Simulation summary

At the DFT (PBEsol) level, a neutral Cu interstitial in Zr2Cu2Si2AsP (P4mm) (32-atom cell, from the pure elements) shows a formation energy of 1.31 eV.
According to DFT (PBEsol), a neutral Ga-on-P antisite (site 2 of 3) in Ga2Al2NP3 (P1) (32-atom cell, from the pure elements) has a formation energy of 2.64 eV.
According to SevenNet-0 (machine-learned potential), a neutral Fe vacancy in BaFeP (P4/nmm) (24-atom cell, from the pure elements) (remark: doubtful: it relaxed to a cell whose proportions differ from the given one's by over 8%) has a formation energy of 0.43 eV.
At the PET-OMAD-S (machine-learned potential) level, $\mathrm{Vac_{In}}^{×}$ (next to 2 Ge and 4 S) in In$_{4}$GeS$_{3}$ (I4/mmm) (32-atom simulation cell, with respect to the elemental phases) shows a formation energy of 1.17 eV.
At the DFT (PBEsol) level, $\mathrm{O_{i}}^{×}$ in nickel metavanadate (NiV$_{2}$O$_{6}$) (C2/c) (36-atom simulation cell, with respect to the elemental phases) shows a formation energy of 0.97 eV.
According to r2SCAN meta-GGA, $\mathrm{Vac_{Mo}}^{×}$ (next to 12 Al) in Mo$_{2}$CuAl$_{9}$ (P312) (36-atom simulation cell, with respect to the elemental phases) has a formation energy of 3.10 eV.
According to HSE06 hybrid DFT, neutral vanadium on the Ta site (site 2 of 3) in VTaC$_{2}$ (P4mm) (48-atom simulation cell, with respect to the elemental phases) (remark: doubtful: it includes the strain energy of another functional's geometry) has a formation energy of 0.40 eV.
At the r2SCAN meta-GGA level, $\mathrm{Zn_{Pd}}^{×}$ in SrPdZnGe$_{2}$ (I$\bar{4}$m2) (25-atom simulation cell, with respect to the elemental phases) (remark: doubtful) shows a formation energy of 0.72 eV.
According to HSE06 hybrid DFT, $\mathrm{Vac_{Ru}}^{×}$ in RuFeIr$_{4}$ (Pmmm) (36-atom simulation cell, with respect to the elemental phases) (remark: doubtful: it includes the strain energy of another functional's geometry) has a formation energy of 2.50 eV.
At the SevenNet-l3i5+D3(BJ) (machine-learned potential) level, a neutral F interstitial in Ga5AlN6 (Pmm2) (48-atom cell, from the pure elements) shows a formation energy of -0.08 eV.
At the r2SCAN+D3(BJ) level, $\mathrm{Vac_{S}}^{×}$ (site 2 of 5) in Ti$_{2}$Pt$_{3}$S$_{5}$Se$_{5}$ (P3m1) (45-atom simulation cell, with respect to the elemental phases) shows a formation energy of 2.04 eV.
At the vdW-DF2 level, $\mathrm{Si_{Co}}^{×}$ in Cu$_{2}$CoSiO$_{5}$ (C2/m) (36-atom simulation cell, with respect to the elemental phases) (remark: doubtful: it includes the strain energy of another functional's geometry) shows a formation energy of -2.20 eV.
At the r2SCAN+SOC level, $\mathrm{Vac_{Si}}^{×}$ (next to 2 Hf, 2 Si and 5 Ti) in HfTi$_{3}$Si$_{4}$ (Pmc2$_{1}$) (32-atom simulation cell, with respect to the elemental phases) (remark: doubtful: it includes the strain energy of another functional's geometry) shows a formation energy of 2.81 eV.
According to r2SCAN meta-GGA, $\mathrm{H_{i}}^{×}$ in Ga$_{2}$Si$_{2}$O$_{7}$ (C2/m) (33-atom simulation cell, with respect to the elemental phases) has a formation energy of 2.03 eV.
According to DFT (PBEsol), $\mathrm{Vac_{Ti}}^{×}$ (site 1 of 2) in TaTi$_{3}$C$_{4}$ (Cmmm) (32-atom simulation cell, with respect to the elemental phases) (remark: doubtful: the cell's symmetry or starting geometry may have kept it from a lower structure) has a formation energy of 8.28 eV.
According to DFT (PBEsol), $\mathrm{Ti_{Ta}}^{×}$ (site 1 of 2) in TiTaC (R3m) (24-atom simulation cell, with respect to the elemental phases) has a formation energy of -0.30 eV.